First-principles data

| formula | symmetry | case | method | remark | result |
|---|---|---|---|---|---|
| Pt4In3Ga | I4/mmm | - | optPBE-vdW | - | density of states within about 0.2 eV of the Fermi energy 0.402 states/eV per atom |
| Ti5Pb | #65 | - | LDA | - | density of states within about 0.2 eV of the Fermi energy 1.313 states/eV per atom |
| D019 MoCo3 | P63/mmc | - | TPSS | - | density of states within about 0.2 eV of the Fermi energy 0.732 states/eV per atom; spin polarisation in the vicinity of the Fermi level -4.86 %; maximum local spin moment 0.430 μ_B |
| tungsten mononitride | #194 | keeping the NbN lattice | r2SCAN-L | - | density of states within about 0.2 eV of the Fermi energy 0.541 states/eV per atom |
| NbNi | #123 | - | LAK | - | density of states within about 0.2 eV of the Fermi energy 0.962 states/eV per atom; mean Fermi velocity ⟨vF⟩ 4.167 10⁵ m/s |
| LaFeCN | #129 | 20 GPa | OFR2 | - | density of states within about 0.2 eV of the Fermi energy 0.372 states/eV per atom |
| AuTaS3 | #63 | 16 GPa | r2SCAN | - | density of states within about 0.2 eV of the Fermi energy 0.049 states/eV per atom |
| Rh8Cu | #139 | - | PBEsol | - | density of states within about 0.2 eV of the Fermi energy 1.652 states/eV per atom |
| A15 Ti3Ir | #223 | - | HSE06 | - | density of states within about 0.2 eV of the Fermi energy 0.817 states/eV per atom |
| Ti2CoPt2CuAl2 | #115 | under +4.5% shear between [001] and [100] | r2SCAN | not the ground state | density of states within about 0.2 eV of the Fermi energy 0.281 states/eV per atom; spin polarisation in the vicinity of the Fermi level 13.18 %; maximum local spin moment 1.707 μ_B |
| Ni2Ag2Cu3Al3 | #8 | 12 GPa | PBEsol | - | density of states within about 0.2 eV of the Fermi energy 0.365 states/eV per atom |
| UPt2 | #63 | - | optPBE-vdW | - | density of states within about 0.2 eV of the Fermi energy 2.304 states/eV per atom; spin polarisation in the vicinity of the Fermi level 67.70 %; maximum local spin moment 1.546 μ_B |